First-principles data

| Formula | Space group | System | Theory | Remark | Result |
|---|---|---|---|---|---|
| magnesium hafnate (MgHfO3) | P4mm | - | DFT-LDA | - | lowest q = 0 optical phonon frequency ν_opt (minus sign if imaginary) 59.49 cm⁻¹; mean clamped-ion dielectric constant 3.927; polarization-averaged long-wavelength refractive index 1.982; refractive index difference n_e − n_o -0.010 |
| TaSi3C4 | P3m1 | - | PET-OMat-S (machine-learned potential) | - | lowest q = 0 optical phonon frequency ν_opt (minus sign if imaginary) 90.95 cm⁻¹ |
| indium lithium selenide (InLiSe) | P4/mmm | - | MACE-MPA-0 (machine-learned potential) | - | lowest q = 0 optical phonon frequency ν_opt (minus sign if imaginary) -41.21 cm⁻¹ |
| SnGeSi2O8 | Pmmm | - | MACE-MPA-0 (machine-learned potential) | - | lowest q = 0 optical phonon frequency ν_opt (minus sign if imaginary) 75.45 cm⁻¹ |
| AlB7As8 | Imm2 | - | PET-MAD-S 1.6+D3(BJ) (machine-learned potential) | - | lowest q = 0 optical phonon frequency ν_opt (minus sign if imaginary) -185.5 cm⁻¹ |
| NaH | Fm-3m | +2% biaxial strain in the (001) plane | GGA-PBE | - | lowest q = 0 optical phonon frequency ν_opt (minus sign if imaginary) 422.2 cm⁻¹; mean clamped-ion dielectric constant 3.126 |
| 1T-TiTe2 | P-3m1 | - | r²SCAN+D3(BJ) | - | lowest q = 0 optical phonon frequency ν_opt (minus sign if imaginary) 103.5 cm⁻¹ |
| Cu3Sn intermetallic | P63/mmc | uniaxially strained by +1.5% along [1-100] | r²SCAN | - | lowest q = 0 optical phonon frequency ν_opt (minus sign if imaginary) 84.39 cm⁻¹ |
| Hf3Si3N8 | Imm2 | - | PET-OMAD-S+D3(BJ) (machine-learned potential) | - | lowest q = 0 optical phonon frequency ν_opt (minus sign if imaginary) 86.45 cm⁻¹ |
| C | Fd-3m | -3% uniaxial strain along [001], other dimensions held | vdW-DF-cx | - | lowest q = 0 optical phonon frequency ν_opt (minus sign if imaginary) 1342 cm⁻¹ |
| magnesium cadmium fluoride (MgCdF4) | Cmmm | - | GGA-PBEsol | doubtful | lowest q = 0 optical phonon frequency ν_opt (minus sign if imaginary) 22.72 cm⁻¹ |
| zinc gallium aluminum oxide (Zn2GaAl3O8) | R-3m | - | GGA-PBEsol | - | lowest q = 0 optical phonon frequency ν_opt (minus sign if imaginary) 177.3 cm⁻¹; mean clamped-ion dielectric constant 3.631; polarization-averaged long-wavelength refractive index 1.905; refractive index difference n_e − n_o 0.030 |